DD-RSH-CAM predicts that the point defect In_{Bi} in AgBi2InS5 (Cmc21, No. 36) (site 4a at 0 0.35 0.28) (remark: further charges may be stable) has an E(0/−1) - E_VBM of 1.19 eV, an E_CBM - E(0/−1) of 0.85 eV, an E(−1/−2) - E_VBM of 1.29 eV and an E_CBM - E(−1/−2) of 0.75 eV.